[r²SCAN+D3(BJ)] C₆H₁₀S₂ in No. 14: average volume per atom = 10.5 Å³ per atom
[PBEsol] CdPd₂ in No. 12: calculated E_g = 0.00 eV
[r²SCAN+D3(BJ)] Bi6Se4S2Te3 in C2/m: hole effective mass (harmonic mean over directions) = 0.398 m_0, relative energy E_rel (reference: Cm ordering) = 0.170 meV atom⁻¹
[PBEsol] Y4HfN5 in I4/m: E_f = -1.94 eV/atom
[PET-OMat-S (machine-learned potential)] BiCuIn₈Ni₂ in No. 89: softest optical mode frequency at q = 0 (negative if unstable) = -65.78 cm^-1
[TM] Cd₃PbS₄ in No. 6, +2.25% biaxial strain in the (001) plane (remark: doubtful: it relaxed to a cell whose proportions differ from the given one's by over 8%): hole effective mass (harmonic mean over directions) = 0.958 m_0, strain energy E_s = 5.626 meV atom⁻¹, mean in-plane stress σ_∥ (positive = tensile) = 1.617 GPa
[r²SCAN+D3(BJ)-ATM] Cs2K3AuO2Te in P-4m2, on the lattice of K3Rb2AuO2Te: calculated E_g = 1.49 eV
[r²SCAN] NY₂Zn in No. 63: E_f = -1.13 eV/atom
[MACE-MPA-0 (machine-learned potential)] AgAuCu₃Dy in No. 160: average volume per atom = 16.5 Å³ per atom
[r²SCAN+D3(BJ)] CuIO in No. 33 (remark: doubtful): c-axis length = 16.23 angstrom
[PET-OMat-S (machine-learned potential)] Ti6IrBi in Pm-3, at 1.5 GPa: average volume per atom = 16.9 Å³ per atom
[PBEsol] InSb₂Sn in No. 65: mean density of states in a window of roughly ±0.4 eV centred on E_F = 0.528 states/eV per atom, frequency of the highest optical mode at Γ in the computed cell = 136.9 cm^-1
[PET-OMat-S (machine-learned potential)] Au₃Ni₄ in No. 139: average volume per atom = 13.8 Å³ per atom
[r²SCAN+rVV10] Ge4Zn2O4Br3Cl in P1: calculated E_g = 2.64 eV
[PBEsol] Al₃GaP₄ in No. 25, +0.75% biaxial strain in the (100) plane: average volume per atom = 20.6 Å³ per atom
[MS-PBEl] AuNiO₂ in No. 15: mean density of states in a window of roughly ±0.2 eV centred on E_F = 0.395 states/eV per atom, spin polarisation near the Fermi level = 78.20 %, largest local spin magnetic moment μ_spin = 1.186 μ_B
[LDA] CoGe₂Sc₃Sn₃ in No. 189 (remark: doubtful: it includes the strain energy of another functional's geometry): E_f = -0.52 eV/atom
[MACE-MPA-0 (machine-learned potential)] AlCo₂Zr in No. 221: average volume per atom = 14.0 Å³ per atom
[LDA] Ag₆CaSn₂ in No. 123: average volume per atom = 20.0 Å³ per atom
[HSE06] BiP in No. 166, at 0.5 GPa: calculated E_g = 0.00 eV
[HSE06] Ti2Ru7 in Fmmm: mean density of states in a window of roughly ±0.2 eV centred on E_F = 0.849 states/eV per atom
[WC] GdAuOSe in P4/nmm: hole effective mass (harmonic mean over directions) = 0.259 m_0, largest local spin magnetic moment μ_spin = 6.876 μ_B
[MACE-MPA-0 (machine-learned potential)] AgCuO₂ in No. 14, +1.8% shear strain between [100] and [010]: strain energy E_s = 0.438 meV atom⁻¹, shear stress σ_s = 0.627 GPa
[HSE06] wadsleyite (Mg2SiO4) in Imma, +3.6% biaxial strain in the (001) plane: calculated lowest direct bandgap = 6.251 eV; vs experimental value: unstrained Mg2SiO4 (forsterite, Pnma): optical gap = 7.5 eV (single crystal, onset of absorption, possibly excitonic, band gap may be higher, optical transmission)